{"compound": "YFe2Al", "space_group": "Pmma", "method": "r²SCAN", "modulus of rigidity (G) [GPa]": 55, "Young's modulus [GPa]": 137}
{"compound": "CdAgSr2", "space_group": "No. 38", "method": "r2SCAN+rVV10", "modulus of rigidity (G) [GPa]": 11, "Young's modulus [GPa]": 30}
{"compound": "In2Ag2SeS3", "space_group": "No. 5", "method": "r2SCAN+rVV10", "modulus of rigidity (G) [GPa]": 13, "Young's modulus [GPa]": 36}
{"compound": "Ru3Te8", "space_group": "R-3", "method": "r²SCAN", "modulus of rigidity (G) [GPa]": 48, "Young's modulus [GPa]": 115}
{"compound": "Cu2AgSbSe4", "space_group": "No. 121", "method": "r²SCAN", "modulus of rigidity (G) [GPa]": 19, "Young's modulus [GPa]": 51}
{"compound": "SnSrTeO6", "space_group": "No. 149", "method": "r²SCAN", "modulus of rigidity (G) [GPa]": 48, "Young's modulus [GPa]": 124}
{"compound": "BiIn3Te2", "space_group": "I4/mmm", "method": "r²SCAN", "modulus of rigidity (G) [GPa]": 23, "Young's modulus [GPa]": 59}
{"compound": "Ti3ScAs2", "space_group": "No. 107", "method": "r²SCAN", "modulus of rigidity (G) [GPa]": 75, "Young's modulus [GPa]": 187}
{"compound": "Ti2HfN2", "space_group": "No. 166", "method": "r²SCAN", "modulus of rigidity (G) [GPa]": 141, "Young's modulus [GPa]": 349}
{"compound": "Ag8Rh", "space_group": "No. 139", "method": "r²SCAN", "modulus of rigidity (G) [GPa]": 32, "Young's modulus [GPa]": 89}
{"compound": "Nb3TiC4", "space_group": "No. 166", "method": "r²SCAN", "modulus of rigidity (G) [GPa]": 210, "Young's modulus [GPa]": 511}
{"compound": "MnLiI3", "space_group": "No. 148", "method": "r2SCAN+U+rVV10", "modulus of rigidity (G) [GPa]": 12, "Young's modulus [GPa]": 31}
{"compound": "CuIr2Tm2", "space_group": "No. 71", "method": "r²SCAN", "modulus of rigidity (G) [GPa]": 44, "Young's modulus [GPa]": 120}
{"compound": "MgCdZn2S4", "space_group": "I-4", "method": "r2SCAN+rVV10", "modulus of rigidity (G) [GPa]": 25, "Young's modulus [GPa]": 67}
{"compound": "InPd5P", "space_group": "No. 123", "method": "r²SCAN", "modulus of rigidity (G) [GPa]": 60, "Young's modulus [GPa]": 160}
{"compound": "InCdAgS3", "space_group": "No. 33", "method": "r²SCAN", "modulus of rigidity (G) [GPa]": 16, "Young's modulus [GPa]": 43}